DFT results

O4 Ti1 W1, thin (110)-oriented layer, about 7 Å thick ({100} on the underlying tetragonal axes), with Se for the outermost O / WC / EA: 5.08 eV
tetragonal Cs2 H4 Ni1(100) slab (I4/mmm, No. 139), 9.1 Å film / DFT-LDA / EA: 1.66 eV
tetragonal O4 Sn1 Zr1(100) slab (I4̄m2, No. 119), 4.0 Å film / HSE06 hybrid DFT / EA: 4.27 eV
cubic Bi2 Mg6 N1(111) slab (Fm3̄m, No. 225), 10.4 Å film / mTASK / EA: 2.31 eV
Pb5SnS4Se2 (P-3m1), (10-10) surface, 3.6 Å film / GGA-PBEsol / EA: 3.88 eV
MgCdZn2Te4 (P3m1), (11-20) surface, 4.4 Å film / HSE06 hybrid DFT / EA: 2.84 eV
tetragonal Al1 Ba1 Ga1 Te4(100) slab (P4/nbm, No. 125), 4.2 Å film / HSE06 hybrid DFT / EA: 3.11 eV
orthorhombic Ba1 Br1 H1 O1(010) slab (Pnma, No. 62), 6.5 Å film / DFT-LDA / EA: 2.00 eV
monoclinic Al1 Ga1 Te3(010) slab (Cc, No. 9), 12.6 Å film / r2SCAN meta-GGA / EA: 4.28 eV
Bi2Sb3GaTe9 (Cm), sheet, 1 layer / PBEsol+D3 (remark: doubtful) / EA: 4.50 eV
SnHfSe3 (P21/m), sheet, 2 layers / N12-SX / EA: 4.48 eV
rhombohedral Fr1 Lu1 S2(112̄0) slab (R3̄m, No. 166), 4.0 Å film / sX-LDA / EA: 2.30 eV
tetragonal Cu1 In1 Mg2 S4(100) slab (I4̄2m, No. 121), 14.0 Å film / r2SCAN meta-GGA / EA: 3.73 eV
orthorhombic Ca2 Cd1 Sb2(010) slab (Pnma, No. 62), 9.2 Å film / r2SCAN+rVV10 / EA: 3.29 eV
SrPb2O2Cl2 (C2/m), sheet, 1 layer / r2SCAN+rVV10 / EA: 2.90 eV
Rb2Te5 (C2/m), (001) surface, 5.1 Å film / GGA-PBEsol / EA: 2.41 eV
tetragonal Cs2 I4 Mg1(100) slab (I4/mmm, No. 139), 14.5 Å film / r2SCAN meta-GGA / EA: 2.43 eV
monoclinic F1 O3 Se1 Y1(010) slab (P2₁/m, No. 11), 14.0 Å film / rev-vdW-DF2 / EA: 2.80 eV
CsKNaP (P-3m1), (10-10) surface, 9.0 Å film / r2SCAN meta-GGA / EA: 1.50 eV
monoclinic Cs2 Ge3 Te5(010) slab (C2/m, No. 12), 4.3 Å film / AM05 / EA: 3.31 eV
CdHg2ZnS4 (I-42m), (100) surface, 11.5 Å film / r2SCAN meta-GGA / EA: 5.43 eV
Mg3Pb4Se7 (C2/m), (100) surface, 8.3 Å film / HSE06 hybrid DFT / EA: 4.16 eV
monoclinic As2 Cs2 In2 O1(010) slab (C2/m, No. 12), 6.5 Å film / GGA-PBEsol / EA: 3.10 eV
tetragonal Be1 S4 Zn3(100) slab (I4̄2m, No. 121), 13.1 Å film / vdW-DF2 / EA: 5.49 eV